First-principles data

formula & symmetry & method & energy of mixing from HfPtZn and HfPtCd in the Cmcm structure [meV/atom] \\
\hline
CdZnPt$_2$Hf$_2$ & P$\bar{1}$ & PET-OMat-S (machine-learned potential) & 11.60 \\